Computed values

r²SCAN+rVV10 gives the reaction BH2* → BH* + H* (decomposition of an adsorbed fragment; the group's H moves to a surface C atom that is bonded to its site) at the two atoms of one dimer (C-BH2 and bare C) on otherwise H-terminated diamond(001)-(2×1) surface (surface cell area 1.01 nm²) (remark: the surface rearranged as it relaxed) a ZPE correction to Ea of -0.06 eV.
transition-state theory on RPBE//r²SCAN+rVV10 predicts that the ligand transfer F* + AlCl2(CH3) → Cl* + AlFCl(CH3), which hands Cl to a top Al atom (originally bonded to 3 O and 3 F) on fluorinated α-Al2O3(0001), with 15.3 F per nm² (1.37 nm² cell) (remark: r2SCAN+rVV10 missed its lab check on barriers; a surface atom is also pulled from its site) has a common logarithm of the reaction frequency per free site in s⁻¹ at 150 °C, gas supplied at 1 Torr of -23.9, a common logarithm of the reaction frequency per free site in s⁻¹ at 250 °C, gas supplied at 1 Torr of -19.3 and a common logarithm of the reaction frequency per free site in s⁻¹ at 350 °C, gas supplied at 1 Torr of -16.1.
HSE06 hybrid DFT gives polar orthorhombic (Pca21) Hf0.5Zr0.5O2 with Ge on 6.25% of the cation sites and Ce on 6.25% of the cation sites (fully relaxed Hf14Zr14Ge2Ce2O64 supercell, one special quasi-random structure) (remark: not checked against measurements) an a of 5.310 Å, a lattice constant b of 5.057 Å and a lattice parameter c of 5.079 Å.
DD-PBE0 on HSE06 geometries gives the N-Ti pair (N_{O}–Ti_{Hf}) in hafnium silicate (I41/amd, #141) (0 charge state, S = 1/2, symmetry close to Cs) an integrated spin density summed over all Hf sites of -0.01 electrons, an integrated spin density summed over all N sites of 0.88 electrons, an integrated spin density summed over all O sites of 0.14 electrons, an integrated spin density summed over all Si sites of 0.01 electrons and an integrated spin density summed over all Ti sites of -0.02 electrons.
ωB97M-V/C-PCM//B3LYP-D4 predicts that the wet-etch step in which HCl in water breaks the W-O bond of the WO3 cluster model WO2(OH)-OWO2OH (explicit solvation by 3 extra waters, 1 molar etchant in preassociated form, bond from metal to entering group formed first) (remark: this method missed its lab check; the metal has fewer neighbors than in many solids, so may react far more easily than its film; the metal may hold too few waters; ωB97M-V's barriers on metals are below measured ones; forms with a further bridge, which can be much lower, were left out) has a ΔG‡(25 °C, largest rise from reactants or any earlier minimum) of 50.7 kJ/mol and a log10 k (Eyring, per bond, k in s⁻¹, 25 °C, 1 M preassociated etchant) of 3.9.
r2SCAN meta-GGA predicts that oxygen-vacancy–nitrogen complex near the interface of an amorphous HfO2 film on amorphous Al2O3 (0.1 Å from interface 1 on the amorphous Al2O3 side) (remark: one site in one model; includes a wider rearrangement of the stack; the same calculation in HSE06 missed its lab check) has a trap energy ET − EV for the +2/+1 transition, with respect to the a-HfO2 valence band of 1.42 eV and a trap energy ET − EV for the +1/-1 transition, with respect to the a-HfO2 valence band of 1.57 eV.
ωB97M-V/SMD//B3LYP-D4 gives the joint attack of HF and H3O⁺ on SiF3-OGa(OH)2(H2O) (a cluster representing gallium silicate) that breaks the Si–O bond in water (1 M pre-complexed etchant, +3 explicit H2O, associative route) (remark: this method missed its lab check; includes the metal's uptake of water; the metal may hold too few waters; forms with a further bridge, which can be much lower, were left out) a relative electronic energy of the pre-reactive complex (separated reactants set to zero) of -140.7 kJ/mol, an electronic energy of TS1 (Si–F bond formation) relative to the isolated reactants of -123.5 kJ/mol, a first-intermediate (adduct) electronic energy relative to the free reactants of -149.7 kJ/mol, an electronic energy of the transition state involving 2 hydrogen transfers (TS2) referenced to the infinitely separated reactants of -109.6 kJ/mol, a ΔEel(separated reactants → adduct IM2) of -138.2 kJ/mol and a TS3 ΔEel vs. isolated reactants (Si-O forming, H transfer) of -123.6 kJ/mol.
PBEsol ΔSCF on r²SCAN+rVV10 geometries gives a Cl atom (in CH3AlCl; bonded to Al, and to La of the surface; accepting 2 H bonds from O) of the adsorbed product of the step O-H* + AlMe2Cl → O-AlMeCl* + CH4 on hydroxylated hexagonal La2O3(0001), with 10.0 OH per nm² (coverage 0.83 per nm²) (remark: not checked against measurements; one of several forms of this termination; the surface is metastable, as it has a lower form; the product may have lower forms; a little less sure, as it converged slowly) a ΔBE Cl 2p3/2 vs. gaseous AlMe2Cl reference (Cl bonded to Al) of -2.40 eV.
harmonic transition-state theory on r²SCAN+rVV10//rev-vdW-DF2 gives the reaction Ru(C2H5)Cp(CO)2* + O* → Ru(C2H5)(CO)2* + cyclo[CH(O)CHCHCHCH]* on Ru(10-15) precovered with 5.9 O per nm² (1.69 nm² surface supercell) (remark: the same calculation in rev-vdW-DF2 missed its lab check on clean surfaces' barriers; the layer rearranges into a higher form than its reference, and a lower one may exist; the barrier may be far too high, as the path may not begin at the reactant's lowest pose; the search may have missed a lower arrangement of the layer; a lower path, on which other bonds change too, may exist; the barrier may be too low, as DFT didn't follow the whole path; a lower path may have been missed; DFT didn't follow the whole path; may be too fast, as any rise to the separated fragments isn't counted) a lg(kf/s⁻¹) at 200 °C, site-normalised, unit coverages of -15.3, a lg(kf/s⁻¹) at 300 °C, site-normalised, unit coverages of -10.3 and a lg(kf/s⁻¹) at 400 °C, site-normalised, unit coverages of -6.8.
HSE06 on r²SCAN geometries gives a Zn atom (bonded to 4 O; 2.96 Å from the defect) at an O vacancy with one H 2.8 Å away (charge -1; as H on metal; the missing O was bonded to 1 In, 1 Ga and 2 Zn; the metals nearest to the vacant site are Ga at 1.5 Å, In at 1.8 Å, Zn at 2.7 Å, Zn at 2.9 Å and Zn at 3.0 Å) in amorphous phase of In-Ga-Zn-O with 3:1:2 cation stoichiometry (remark: such values missed their lab check; a learned potential made the glass; it may ionize in a larger cell; metals trap two of the electrons, and in HSE06 such forms are almost never as stable as charge +1) a ⁶⁷Zn quadrupole coupling constant (C_Q) of 29.2 MHz.
harmonic transition-state theory on optB88-vdW//rev-vdW-DF2 predicts that the reaction SiH2Cl2* → SiH2Cl* + Cl* on Si-terminated PtSi(011) (axes b < a < c) precovered with 17.7 Pt per nm² (1.58 nm² surface supercell) (remark: the same calculation in rev-vdW-DF2 missed its lab check on clean surfaces' barriers; an adsorbed state may be short-lived; the path may rise further; only an estimate, as no saddle converged; further bonds break past the saddle) has a log₁₀(k_−1/s⁻¹), reverse step, per site with θ = 1 for each reacting adsorbate, T = 300 °C of 5.8.
r²SCAN+rVV10 on rescaled r²SCAN geometries gives the bound S–vacancy pair, with the vacancy on the Al site, in purple plague (Fm-3m, #225) (4 Au and 6 Al around the sulfur atom) (remark: not checked against measurements; the lowest interstitial has a host atom off its site, which may take a high barrier to reach; in the undisturbed crystal it would dissolve less, bind to vacancies more strongly and perhaps move faster) an Eb of interstitial S to the vacancy (no ZPE, Eb > 0 for attraction) of 2.06 eV and a trapping energy of interstitial sulfur at the vacancy (positive if trapping is favourable, including r2SCAN zero-point energy) of 2.07 eV.
r²SCAN+rVV10 gives tetragonal P42/nmc ZrO2 with Ga and V substituting 9.38% and 9.38% of the cations, respectively (fully relaxed Zr26Ga3V3O64 supercell, one special quasi-random structure) (remark: this method missed its lab check; the tetragonal cell is distorted, and is tetragonal only on average; functionals disagree widely) a mean static dielectric constant at fixed strain of 33.9, a lowest eigenvalue of the clamped static dielectric tensor of 19.2, an intermediate principal static dielectric constant at constant strain of 34.4 and a greatest principal value of the static relative permittivity tensor at zero strain change of 48.0.
r2SCAN meta-GGA predicts that Hf on Al's site next to Sc on Al's site in wurtzite AlN (P63mc) (in its lowest form at each charge) (remark: not checked against measurements) has a relaxation volume of the defect with charge -1, electron chemical potential at the VBM of 17.0 Å³, a relaxation volume ΔV_rel of the -1 charge state, Fermi energy at the conduction band edge of 10.3 Å³, a linear strain dependence of the formation energy under in-plane biaxial tension on (001), defect charge -1, Fermi level pinned at the valence band edge of -580 meV/%, a minimum ∂E_form/∂ε over orientations, uniaxial tension along [100] with lateral relaxation, charge state -1, Fermi level at Ev of -209 meV/% and a strain coefficient of the formation energy (tension positive) for uniaxial loading along [100] with free lateral relaxation, most positive over orientations, charge -1, Fermi level at EV of -206 meV/%.
RPBE//r²SCAN+rVV10 predicts that the etch step (*Si)GeCl3 + *Si-Cl → *Si-*Si + GeCl4(g), where the two that stay were already bonded before the step (GeCl4 leaving, with a neighbour's Cl; once the site has reacted with 2 HCl) on Si0.5Ge0.5(100)-(2×1), with one Cl on each dimer atom (at the Ge that starts bonded to Cl at 2.15, Cl at 2.15, Cl at 2.15 and Si at 2.43 Å, whose 2.43 Å bond breaks, 1.22 nm² cell) (remark: r2SCAN+rVV10 missed its lab check on desorption; includes the strain of a crowded layer; may include the relief of strain in an etched pit; one random arrangement of the alloy) has a rxn energy (to sep. products) of -0.16 eV.
rev-vdW-DF2 gives gaseous Fe(C10H14O2)(CO)3 (C10H14O2 has SMILES CC(=O)OC1=CC(C)(C)CC=C1) (from the crystal, s.g. P-1, 2 f.u./primitive cell) a molecular dipole moment of 4.36 D, a lowest harmonic frequency ω_min of 34 cm^-1 and an average Fe-C bond distance of 1.948 Å.
DFT (PBEsol) gives Si diffusion along the Σ13 (510)[001] symmetric tilt grain boundary in bcc Mo (remark: the same calculation in r2SCAN missed its lab check; may depend on the cell's width) an activation energy for migration of the Si interstitial or interstitialcy along [1-50] of 4.25 eV.
r²SCAN+rVV10 gives tetragonal (P4mm) PbZr0.5Ti0.5O3(001) sandwiched between short-circuited Ir(001) electrodes (16 cation planes thick, ending in (Zr,Ti)O2 below and PbO above, ordered alloy, fcc Ir strained to fit the film, abrupt single-domain model, polarized toward the top interface, planes counted from the interface that the polarization points away from) (remark: not checked against measurements) a cation ⟨q_Bader⟩ in cation layer 7 of 2.45 e, a cation ⟨q_Bader⟩ in cation layer 8 of 1.40 e, a cation ⟨q_Bader⟩ in cation layer 9 of 2.45 e, a cation ⟨q_Bader⟩ in cation layer 10 of 1.40 e, a cation ⟨q_Bader⟩ in cation layer 11 of 2.45 e and a cation ⟨q_Bader⟩ in cation layer 12 of 1.40 e.
PBEsol (partly with r²SCAN force constants) + T-matrix and Boltzmann transport gives interstitial Au in zinc-blende InP (F-43m) (charge +1, no free-carrier scattering, 1e20 defects/cm³) (remark: the same calculation in r2SCAN missed its lab check on dopants that give free carriers; the defect's scattering is probably a little low; rough, as an atom is too loosely held to be harmonic) a κ_lat(200 K) of 17.2 W/m·K, a κ_lat(400 K) of 10.5 W/m·K and a κ_lat(600 K) of 7.66 W/m·K.
RPBE on rescaled rev-vdW-DF2 geometries predicts that inward diffusion of F at the Ru/Si-terminated CsCl-type RuSi(110) surface (the most weakly bound atom of an adsorbed layer of 5.5 F atoms/nm² (4 per cell), with the others left on the surface, from its most stable site on the surface to that 2.15 to 4.3 Å deep) (remark: not checked against measurements; metastable, as a structure with another adatom moved lies lower; a lower route may have been missed; a lower minimum on the outer side makes the barrier from there higher; the saddle leads to a state with a displaced host atom; the saddle leads to a state with another adatom moved) has an overall electronic energy barrier (w/o ZPVE) of 4.79 eV.
r²SCAN+rVV10 predicts that polar Pca2₁ Hf0.5Zr0.5O2 containing Er on 6.25% of cation sites together with compensating O-site vacancies on 1.56% of O sites (film constrained in plane to the (111) net of the polar phase, biaxially strained by +2%, own lowest-energy orientation, alloy modeled by one Hf15Zr15Er2O63 SQS) (remark: not checked against measurements) has a smallest pseudocubic lattice constant of 5.098 Å, a length of the middle pseudocubic axis of 5.124 Å and a longest pseudocubic lattice parameter of 5.301 Å.
PBEsol ΔSCF on r²SCAN+rVV10 geometries gives a Cl atom (in Cl5Si2; bonded to Si; one of 5 alike) of the adsorbed product of the step O-H* + Si2Cl6 → O-Si(SiCl3)Cl2* + HCl (SiCl3 = trichlorosilyl) on hydroxylated anatase TiO2(001) slab with 4.7 terminally bound OH per nm² of surface (adsorbed at an areal density of 0.78/nm²) (remark: not checked against measurements; the real surface's full reconstruction is left out; the product may have lower forms) a Cl 2p3/2 binding energy shift relative to Cl bonded to Si in gas-phase Si2Cl6 of -1.16 eV.
PBEsol ΔSCF on r²SCAN+rVV10 geometries gives an N atom (in C6H17HfN2O; bonded to 2 C and Hf; one of 2 alike) of the adsorbed product of the step O-Hf(NEtMe)3* + H2O → O-Hf(NEtMe)2(OH)* + HNEtMe (earlier: Hf(NEtMe)4 binds at O-H and loses NEtMe as HNEtMe) on amorphous Ta2O5 with 4.7 OH groups/nm² (adsorbed at an areal density of 0.79/nm²) (remark: its lab check passed, but had no case like this; one small patch, and a learned potential made the glass; the surface is metastable, as it has a lower form; the product may have lower forms) a N 1s core ionization energy (relative to the vacuum level of the surface with no adsorbate, calibrated using one experimental peak) of 402.24 eV.
HSE06 ΔSCF on r²SCAN geometries gives an O atom (of a hydroxyl; neighbours Zn at 1.96 Å (which has 4 O), Zn at 1.96 Å (4 O), Zn at 2.19 Å (5 O); H at 0.978 Å; 0.98 Å from the defect) at interstitial H (charge +1; as a hydroxyl; nearest metals Zn at 2.4 Å, Zn at 2.5 Å, Zn at 2.5 Å, In at 2.6 Å and In at 3.0 Å) in amorphous phase of In-Ga-Zn-O with 2:1:2 cation stoichiometry (remark: a learned potential made the glass; includes a lasting rearrangement of the glass; without the cell's charged background, about 0.2 eV higher per unit of positive charge) an O 1s core-level shift (CLS) from the mean O binding energy in the pristine film of 1.42 eV.
HSE06 hybrid DFT predicts that the Zr-Zr pair (Zr_{Si}–Zr_{Si}) in quartz (silica) (P3221, #154) (total magnetization (μB): 1 for q = +1, 0 for q = 0) (remark: it has rearranged away from the named sites; the pair isn't bound at some charges; one vibration describes it poorly; such values missed their lab check) has an effective phonon energy ħΩ in charge state +1, along the +1/0 configuration coordinate of 21 meV, a Huang–Rhys factor on the q = 0 potential energy surface, starting from the q = +1 structure of 91, an effective phonon energy ħΩ in charge state 0, along the +1/0 configuration coordinate of 21 meV and a FWHM at 0 K of the luminescence from electron capture by a centre of charge +1 of 0.58 eV.
HSE06 (partly with r²SCAN force constants) + T-matrix and Boltzmann transport predicts that Ag at the Si position (Ag_{Si}) in 4H-silicon carbide (hexagonal Si position in the 4H lattice, charge q = -1, 2 unpaired e⁻, free-carrier scattering omitted, defects at 1E20/cm3, directional avg.) (remark: the same calculation in r2SCAN missed its lab check on dopants that give free carriers; leaves out scattering by the defect's spin or reorientation; may not be converged in the phonon mesh; rough, as its electronic state depends on the k-points; the force constants are rough) has a lattice thermal conductivity at 300 K with defect scattering from the mass difference only of 187 W/m·K.
RPBE on r²SCAN geometries predicts that a vanadium substitutional in tungsten (Pm-3n, #223) (lowest-energy inequivalent site) (remark: not checked against measurements) has a V defect formation energy (reference: elemental bulk V) of -0.23 eV.
harmonic transition-state theory on r²SCAN+rVV10//rev-vdW-DF2 predicts that Rh(cyclo-C(CHCH3)CHCHCHCH)* → Rh* + cyclo-C(CHCH3)CHCHCHCH* on Rh(211) (remark: the same calculation in rev-vdW-DF2 missed its lab check on barriers; an adsorbate's ring lies on the surface, and has nearly left its metal; close to its periodic image, so may depend on the cell's size; the slab's lower magnetic state isn't used) has a log10(k1/s⁻¹), forward step, T = 200 °C of 8.1, a log10(k1/s⁻¹), forward step, T = 300 °C of 8.9 and a log10(k1/s⁻¹), forward step, T = 400 °C of 9.5.
rev-vdW-DF2 with spin-orbit coupling gives a bilayer of GaSe-type GaInS2 (S-Ga-In-S from the bottom) on GaSe in AbbA BccB stacking (stacking written from the bottom layer up, anion sites capitalized, lattice mismatch fully accommodated by strain) (remark: not checked against measurements) a calculated band gap Eg of 1.2 eV.
r2SCAN meta-GGA gives an O atom (bonded to 1 In, 2 Ga and 1 Zn; 3.25 Å from the defect) at interstitial H (charge -1; as H on metal; nearest metals In at 1.8 Å, In at 2.2 Å, Zn at 2.4 Å, Ga at 3.1 Å and Ga at 3.3 Å) in glassy InGaZnO4 (remark: such values missed their lab check; a learned potential made the glass; usually not the lowest form at this charge; includes a lasting rearrangement of the glass) a C_Q(¹⁷O) of -2.16 MHz and an EFG tensor asymmetry of 0.55.
r²SCAN+rVV10 predicts that the ligand transfer F* + Si(CH3)4 → CH3* + SiF(CH3)3, which hands CH3 to a top Ga atom (originally bonded to 5 F) on amorphous GaF3 (1.39 nm² cell) (remark: one site of one small amorphous model) has a ZPVE correction to the activation barrier from the adsorbed state of -0.01 eV, a zero-point contribution to the energy of the transition state above the separated reactants of -0.01 eV and a zero-point correction to the adsorption energy before reaction of 0 eV.
r²SCAN-D4/SMD//B3LYP-D4 predicts that the B(OH)2-OSi(OH)3 + H3O⁺ acid hydrolysis reaction in water (B-O cleavage, borosilicate glass cluster model) (plus 2 explicit H2O, etchant conc. 1 M, proceeding associatively) (remark: this method missed its lab check; the change with temperature is unreliable; probably too high, as the hydronium must stay beside the bond) has a per-bond log10 TST rate (rate in s⁻¹) for 1 M etchant at T = 80 °C of 2.6 and a per-bond log10 TST rate (rate in s⁻¹) for 1 M etchant at T = 160 °C of 2.8.